Computed values

Sc-Fe-Rh compound ScFeRh2 (space group Fm-3m, #225) / r2SCAN / electronic density of states at the Fermi level N(E_F) 0.45 per eV per atom
Ag-In compound Ag3In4 (space group P6/mmm, #191) / r2SCAN / ρλ along the worst axis 12.2 ×10⁻¹⁶ Ω m²
calcium platinum gold antimonide CaPtAuSb2 (space group P21/m, #11) / HSE06 / bandgap calculated with spin–orbit coupling (SOC) 0.00 eV
Fe-Au-Al compound Fe3AuAl4 (space group P4/mmm, #123) / r2SCAN / ratio of absorption cross-section to particle volume for a small sphere suspended in water at wavelengths of 400 to 700 nm 16 μm²/μm³ / ratio of absorption cross-section to particle volume for a small sphere suspended in water at wavelengths of 700 to 1350 nm 5.8 μm²/μm³
Ta-V-Ir compound Ta3V3Ir2 (space group R32, #155) / r2SCAN / plasma energy ħω_p 3.77 eV / Fermi velocity v_F (rms) 4.51 ×10⁵ m/s / ρ·λ 16.0 ×10⁻¹⁶ Ω m² / minimum plasma frequency 3.75 eV / largest intraband plasma frequency 3.78 eV / best-axis ρλ 15.9 ×10⁻¹⁶ Ω m²
ScMg3Pd2 (space group Pmc21) / r2SCAN / imaginary part of the interband dielectric function at 3 eV 7.7 / imaginary part of the interband dielectric function at 5 eV 4.6
AgCuIrMg3Y3 (space group P-6, #174) / r2SCAN / average QTAIM charge of Y 1.55 e / average QTAIM charge of Mg 1.28 e / average QTAIM charge of Ir -3.43 e / average QTAIM charge of Cu -2.96 e / average QTAIM charge of Ag -2.10 e
Mo-Rh-Pt compound Mo2Rh2Pt (space group C2/c, #15) / r2SCAN / ρλ along the worst axis 14.3 ×10⁻¹⁶ Ω m²